Calculated properties

- amorphous InGaZnO4 generated with a cooling rate of 3 K/ps, O atom (bonded to 3 Ga; 2.72 Å from the defect) at interstitial H (charge +1; as a hydroxyl; nearest metals In at 2.3 Å, Zn at 2.4 Å, Zn at 2.4 Å, Ga at 2.7 Å and In at 2.8 Å): HSE06 on r2SCAN geometries (remark: such values missed their lab check; a learned potential made the glass; includes a lasting rearrangement of the glass) C_Q (e²qQ/h) of ¹⁷O 5.31 MHz